Compound & Symmetry & Case & Method & Volume [Å³/atom] \\
\hline
RuRhCo2 & C2/m & +2% biaxial strain in the (100) plane & DFT-PBE & 12.9 \\
ordered Ta$_{0.5}$Nb$_{0.5}$N & P-6, #174 & - & r²SCAN+rVV10+SOC & 11.4 \\